DFT results

Calculations on CuZnW2O8 (P1) with r²SCAN+U yield a volumetric mass density of 7.83 g/cm3 and an E_compound − E_competing phases of 10 meV per atom.
Calculations on CaMgBi2 (P4/nmm) with r²SCAN+rVV10 yield a shear modulus μ of 24 GPa and a modulus of elasticity in tension of 59 GPa.
With DFT (r2SCAN), we obtain for Mn3Sn2Ge (P6/mmm) a net magnetization of 1.25 Bohr magnetons per atom.
With r²SCAN, from the optical spectrum, we obtain for theta-CuAl2 (I4/mcm) a Drude plasma frequency of 8.72 eV.
Calculations on PbSb2Te4 (R-3m) (temperature: 900, carriers: electrons, doping: 19) with phonons at Γ and the response to a field (r²SCAN+rVV10) yield an εs (AMSET input) of 156.1 and a ħω_po of 17 meV.
Calculations on the RuIr2(0001) surface (P-3m1) with DFT (r2SCAN) yield a surface formation energy of 2.23 J/m².
Calculations on Cd3Se2S (Cc) with r²SCAN, of the electrons alone, at long wavelengths yield a birefringence Δn of 0.003 and a RI of 2.490.
With phonons alone in r²SCAN, at 300 K, we obtain for Nb2C (P-3m1) an electronic mean free path ℓ at room temperature from r²SCAN, with any spin–orbit coupling correction included of 13.0 nm and a resistivity due to phonon scattering at room temperature, calculated with the r2SCAN functional and any correction for spin-orbit interaction of 23.26 μΩ·cm.